Calculations on In2 Y3 Zn1 (P4/mmm, no. 123) with r2SCAN meta-GGA yield a total magnetic moment per atom of 0.00 Bohr magnetons per atom.